| compound | space group | theory | remark | result |
|---|---|---|---|---|
| monoclinic C₄H₂OS₄ | P2₁/c, monoclinic | DFT-HSE06 | - | computed minimum vertical gap between the valence and conduction bands 3.39 eV; computed Eg^SOC 3.34 eV |
| CdH2SBr2 | Cmc21 | DFT-HSE06 | - | computed minimum vertical gap between the valence and conduction bands 4.16 eV; computed Eg^SOC 3.88 eV |
| orthorhombic MgHgPtO₄ | Imma, orthorhombic | DFT-HSE06 | - | computed minimum vertical gap between the valence and conduction bands 2.48 eV; computed Eg^SOC 2.45 eV; computed minimum direct band gap with spin-orbit coupling 2.47 eV |
| orthorhombic TlMn₂Cl₅ | Cmcm, orthorhombic | DFT-HSE06 | - | computed minimum vertical gap between the valence and conduction bands 5.00 eV; computed Eg^SOC 4.84 eV |
| monoclinic Y₅Mo₂O₁₂ | P2₁/m, monoclinic | r2SCAN+U | - | computed minimum vertical gap between the valence and conduction bands 1.43 eV |
| AuPuO5 | P-1 | DFT-r2SCAN | - | computed minimum vertical gap between the valence and conduction bands 0.62 eV; computed Eg^SOC 0.51 eV |
| monoclinic Pr₃Si₂S₈Br | C2/c, monoclinic | DFT-HSE06 | 4f levels left out | computed minimum vertical gap between the valence and conduction bands 3.70 eV |
| Ba2Mg7F18 | P-1 | DFT-HSE06 | - | computed minimum vertical gap between the valence and conduction bands 9.63 eV; computed Eg^SOC 9.62 eV |